Computed values

Formula; Space group; Theory; Electric field gradient Vzz at Hf [×10²¹ V/m²]; Asymmetry parameter η of the Hf EFG tensor; Absolute value of the nuclear quadrupole coupling constant of hafnium [MHz]; Highest ν_NQR(Hf) [MHz]
Ba2HfTiS6; R-3m; r2SCAN; -5.92; 0.00; 483; 103